iron (I4/mmm, tetragonal) (under biaxial strain of -3% in the (100) plane, other dimensions fixed) was studied in DFT (PBEsol), where its DOS near EF (about ±0.4 eV) equals 1.296 states/eV per atom and its max. atomic spin moment ms equals 1.205 Bohr magnetons. Measurements on unstrained Fe (fcc, Fm-3m) find an ordered moment of 0.7 μB (for Fe, metastable fcc phase).

Pd7Se2 (P21/c) was studied in DFT (r2SCAN), where its DOS near EF (about ±0.4 eV) equals 0.546 states/eV per atom.

GdFeO3-type bismuth nickelate (under biaxial strain of +2% in the (001) plane) was studied in DFT-LDA, where its DOS near EF (about ±0.4 eV) equals 0.484 states/eV per atom, its strain energy per atom equals 5.519 meV atom⁻¹ and its mean biaxial stress (tension positive) equals 4.305 GPa.

Within GFN1-xTB (tight binding), NbW2MoSe8 (Imm2, orthorhombic) is found to have a DOS near EF (about ±0.4 eV) of 0.315 states/eV per atom.

InSb5Al2N8 (I-4m2, tetragonal) (in the unit cell of InGa5Al2N8) was studied in DFT (r2SCAN), where its DOS near EF (about ±0.4 eV) equals 0.276 states/eV per atom.

Within rev-vdW-DF2, NbMo2ReS8 (P3m1, trigonal) (under biaxial strain of -3% in the (0001) plane) is found to have a DOS near EF (about ±0.4 eV) of 0.397 states/eV per atom, a strain energy per atom of 23.54 meV atom⁻¹ and a mean biaxial stress (tension positive) of -6.622 GPa.

Nb2CN (P4/mmm, tetragonal) was studied in DFT (PBEsol), where its DOS near EF (about ±0.4 eV) equals 0.411 states/eV per atom.

Ta3V8W (R3m, rhombohedral) was studied in DFT (PBE), where its DOS near EF (about ±0.4 eV) equals 0.823 states/eV per atom.

Within DFT (PBEsol), Ti4GeSi7 (C2, monoclinic) (+2% [001] uniaxial strain) (remark: doubtful: the average over energy may be far from the value at the Fermi level itself, and can even change the other way) is found to have a DOS near EF (about ±0.4 eV) of 0.358 states/eV per atom.

ZnMn2Se4 (Fd-3m) (+2.4% biaxial strain in the (001) plane, other dimensions held) was studied in DFT (PBE), where its DOS near EF (about ±0.4 eV) equals 0.415 states/eV per atom, its spin polarization near EF equals 77.15 %, its max. atomic spin moment ms equals 3.833 Bohr magnetons, its strain energy per atom equals 9.167 meV atom⁻¹ and its mean biaxial stress (tension positive) equals 2.743 GPa.

TiIr3O8 (Cmmm, orthorhombic) (+1% [001] uniaxial strain) was studied in RPBE, where its DOS near EF (about ±0.4 eV) equals 0.412 states/eV per atom.

Ru2Si (Pnma, orthorhombic) was studied in DFT (r2SCAN), where its DOS near EF (about ±0.4 eV) equals 0.736 states/eV per atom.

ZrMnSi (Pnma) (spins alternating (010) planes) was studied in DFT (PBEsol), where its DOS near EF (about ±0.4 eV) equals 0.722 states/eV per atom, its max. atomic spin moment ms equals 2.120 Bohr magnetons and its energy referenced to the solution from a ferromagnetic initial guess equals 2.29 meV per Mn atom.

Within DFT (PBE), Ca2V2O5 (Pbam, orthorhombic) (-1.2% [100] uniaxial strain) (remark: not the ground state) is found to have a DOS near EF (about ±0.4 eV) of 0.518 states/eV per atom, a spin polarization near EF of 57.29 %, a max. atomic spin moment ms of 1.524 Bohr magnetons, a strain energy per atom of 0.705 meV atom⁻¹ and an axial stress under uniaxial loading (tensile positive) of -1.405 GPa.

Ag2Co2AlGaO6 (Pmm2, orthorhombic) (moments aligned ferromagnetically) was studied in rev-vdW-DF2, where its DOS near EF (about ±0.4 eV) equals 0.414 states/eV per atom, its spin polarization near EF equals -87.53 % and its max. atomic spin moment ms equals 2.523 Bohr magnetons.

Y3Ni13B2 (P6/mmm) was studied in DFT (r2SCAN), where its DOS near EF (about ±0.4 eV) equals 0.670 states/eV per atom, its spin polarization near EF equals -27.37 % and its max. atomic spin moment ms equals 0.393 Bohr magnetons.

Within DFT (r2SCAN), RbAu4Cd6 (P-6m2, hexagonal) is found to have a DOS near EF (about ±0.4 eV) of 0.350 states/eV per atom.

Si8C7Ge (Pm, monoclinic) (under biaxial strain of +1% in the (100) plane) was studied in PBE+D3, where its DOS near EF (about ±0.4 eV) equals 0.077 states/eV per atom.

Hf2Si4CGe5 (P3m1, trigonal) was studied in revPBE, where its DOS near EF (about ±0.4 eV) equals 0.555 states/eV per atom.

Mo3Sb7 (Im-3m) (at 3 GPa) was studied in AM05 (remark: doubtful), where its DOS near EF (about ±0.4 eV) equals 0.716 states/eV per atom.

Within DFT (PBE), Ti3Cr3Al2C4 (P-3m1) (on the lattice of Ti3Ta3Al2C4) is found to have a DOS near EF (about ±0.4 eV) of 0.667 states/eV per atom, a spin polarization near EF of 40.66 % and a max. atomic spin moment ms of 1.664 Bohr magnetons.

Within PBE+D3(BJ), VSnTe4 (P3m1) (spins alternating (10-10) planes) is found to have a DOS near EF (about ±0.4 eV) of 0.804 states/eV per atom, a max. atomic spin moment ms of 1.605 Bohr magnetons and an energy difference E − EFM (reference initialized as FM) of 59.47 meV per V atom.

Hf3ZrTi2N6 (P-1) was studied in DFT (PBEsol) (remark: doubtful: it relaxed to a cell whose proportions differ from the given one's by over 8%), where its DOS near EF (about ±0.4 eV) equals 0.359 states/eV per atom, its arithmetic mean of the Voigt and Reuss shear moduli equals 171.7 GPa, its E_VRH equals 426.5 GPa, its Hill-averaged Poisson ratio equals 0.242, its polycrystalline longitudinal elastic wave velocity vl equals 6.997 km/s and its S-wave velocity of the polycrystalline material equals 4.082 km/s.

TiMn2 Laves phase (-3% [1-100] uniaxial strain) was studied in DFT (PBE), where its DOS near EF (about ±0.4 eV) equals 1.239 states/eV per atom.

Within DFT (PBE), Cd6S5Se (P-3m1, trigonal) (remark: doubtful) is found to have a DOS near EF (about ±0.4 eV) of 0.084 states/eV per atom.

Within DFT-LDA, Fe2CO (R-3m, rhombohedral) (ferromagnetic (11-20) planes stacked antiferromagnetically) is found to have a DOS near EF (about ±0.4 eV) of 0.938 states/eV per atom, a max. atomic spin moment ms of 1.417 Bohr magnetons and an energy difference E − E(FM start) of 28.23 meV per Fe atom.

Zr7C3N4 (C2/m) (+1.6% biaxial strain in the (001) plane, other dimensions held) was studied in DFT (PBEsol), where its DOS near EF (about ±0.4 eV) equals 0.275 states/eV per atom.

FeCo3Ni2 (P3m1, trigonal) was studied in DFT (PBEsol) (remark: doubtful), where its DOS near EF (about ±0.4 eV) equals 1.180 states/eV per atom and its spin polarization near EF equals -41.93 %.

Within rev-vdW-DF2, Hf5GaSn3 (P63/mcm) (-1.5% uniaxial strain along [1-100]) is found to have a DOS near EF (about ±0.4 eV) of 0.546 states/eV per atom.

Within TPSS, LiTi2Se4 (Fd-3m, cubic) (in the unit cell of LiTi2S4) (remark: doubtful) is found to have a DOS near EF (about ±0.4 eV) of 0.465 states/eV per atom.

HfMgZn4 (Pmma, orthorhombic) (under biaxial strain of +0.75% in the (001) plane) was studied in DFT (PBE), where its DOS near EF (about ±0.4 eV) equals 0.493 states/eV per atom, its strain energy per atom equals 0.844 meV atom⁻¹ and its mean biaxial stress (tension positive) equals 1.188 GPa.

Within DFT (PBE), BaTiIr6Si4 (P6/mmm, hexagonal) (remark: doubtful) is found to have a DOS near EF (about ±0.4 eV) of 0.604 states/eV per atom.